Simulation summary

Formula	Functional	Interior Si 2p3/2 BE (depth ≈ 4 Å, vs. E$_{vac}$, one-point calibration to experiment) [eV]
Si(110):H with a single H on every topmost Si atom	PBEsol ΔSCF on r²SCAN+rVV10 geometries	104.03